monoclinic Ba5Co4MnO14 (P2_1), interstitial zinc atom (Zn_i) by r2SCAN+U → single-atom zinc binding energy in the host 1.13 eV, voltage on addition of one Zn atom 0.56 V, relaxation volume of one Zn interstitial 14.2 Å³, Δμ_tot of the cell upon incorporation of a single Zn atom -2 μB
MgCd2Se2S (Cmc21), interstitial Zn by r2SCAN+rVV10 → single-atom zinc binding energy in the host -2.10 eV, voltage on addition of one Zn atom -1.05 V, relaxation volume of one Zn interstitial 15.4 Å³, Δμ_tot of the cell upon incorporation of a single Zn atom 0.00 μB